We ran r²SCANh on triclinic NiTa₂Br₁₂ (space group P1̄) and found that its largest spin moment on one atom is 1.590 μB.